Simulation summary

Task: estimate the hybrid DFT (HSE06) result for hexagonal O2SSbZr4 in P-6m2 (sheared by +0.75% between the [0001] and [1-100] axes).
Answer: calculated band gap 0.00 eV

Task: estimate the DFT (LDA) result for delafossite AgGaO2 in R-3m ([0001] axis strained uniaxially by +0.8%).
Answer: mean electron effective mass 0.35 electron masses

Q: What does r2SCAN+D3(BJ) give for triclinic C14H6Br2O2 in P-1 (external pressure of 6 GPa) (remark: doubtful)?
A: The mean electron effective mass is 1.75 electron masses.

Q: What does DFT (r2SCAN) give for orthorhombic Al3NbRu4 in Cmmm?
A: The density is 8.627 g/cm³ and the mean distance to the nearest neighbour is 2.614 Å.